Calculations on Bi substituting for Ge in ordered Si1.5Ge0.5C in No. 4 (1 in 4) with r²SCAN yield a unit-cell parameter a of 3.140 Å, a lattice constant b of 5.650 Å, a unit-cell parameter c of 9.226 Å, an average of the 4 shortest interatomic distances from the doping site of 2.671 Å and a per-atom volume change ΔV/V0 of 1.329 %.
Calculations on MnNa3CAsO7 in No. 11 with GGA-PBEsol (remark: doubtful) yield a hole effective mass (harmonic mean over directions) of 1.913 m0.
Calculations on a sheet of WTe2 with GGA-PBEsol yield a unit-cell parameter a of 3.495 Å, a mean nearest-neighbour distance of 2.711 Å, a thickness t measured between outermost atomic centres of 3.621 Å and a mean separation ⟨d⟩ between tungsten and its 6 closest neighbors of 2.711 Å.
With LDA, we obtain for the (11-20) surface of ScAlN2 in R3m (4.8 Å film) an E_vac − E_CBM of 3.03 eV.
Calculations on LiGaO2 in P4/mmm with GGA-PBE yield an E_f of -1.79 eV per atom.
With PBE+D4, we obtain for the (10-11) surface of hcp Zn in P63/mmc (8.3 Å film) (remark: doubtful: it includes the strain energy of another functional's geometry) a surface energy per unit area of 0.99 J/m^2. In the lab, Zn (P63/mmc) shows a mean surface energy of 0.83 J/m² (solid-vapor, at the melting point).
Calculations on Zn substituting for Ga (site 1 of 4) in Ga6AsSb5 in No. 25 (1 in 12) with GGA-PBEsol yield a unit-cell parameter a of 4.260 Å, a lattice constant b of 12.85 Å, a unit-cell parameter c of 5.987 Å, an average of the 4 shortest interatomic distances from the doping site of 2.589 Å and a per-atom volume change ΔV/V0 of -0.865 %.
Calculations on ordered SnSe1.5S0.5 in No. 166 with SevenNet-l3i5 (machine-learned potential) yield a shear sound speed (polycrystalline) of 1.676 km s⁻¹ and a Debye characteristic temperature from elastic data of 184.3 K.
With PBE+D3, we obtain for the (10-10) surface plane of SiAl2 in No. 164 (22.2 Å film) (remark: doubtful: it includes the strain energy of another functional's geometry) a surface energy per unit area of 1.12 J/m^2.
Calculations on a neutral Sb vacancy in half-Heusler yttrium platinum antimonide (24-atom cell, from the pure elements) with GGA-PBEsol yield an E_form of 3.72 eV.
With vdW-DF-cx, we obtain for TaHf4S6Te4 in No. 164 a density of states N(E) averaged over approximately EF ± 0.4 eV of 0.358 states/eV per atom.
Calculations on Bi substituting for Se (site 2 of 3) in ordered MoSe1.5Te0.5 in No. 156 (1 in 12) with B3LYP (remark: doubtful) yield a total spin moment ms of the cell of 0.500 μ_B and a maximum local spin moment of 0.107 μ_B.
With LDA, we obtain for Cu substituting for Li in CoFeLi2P2 in No. 115 (1 in 8) (remark: doubtful: it includes the strain energy of another functional's geometry) a substitution energy E_sub of 1.21 eV.
With GGA-PBEsol, we obtain for NbTiZr4Hf2O16 in No. 44 a mean atomic volume of 12.2 Å^3/atom.
With GGA-PBE, we obtain for Sc3InO6 in No. 146 a calculated Eg of 4.06 eV.
Calculations on S substituting for Cl in matlockite-type SrFCl in No. 129 (1 in 8) with GGA-PBEsol yield a total spin moment ms of the cell of 0.998 μ_B and a maximum local spin moment of 0.480 μ_B.